DFT results

- platinum at the (10-11)[1-210] symmetric tilt grain boundary in hcp ruthenium, solute coverage of one atom per 0.66 nm²: DFT-PBEsol (remark: the same calculation in r2SCAN missed its lab check) segregation energy from a substitutional site in bulk Ru (negative if bound) (most stable site) -0.06 eV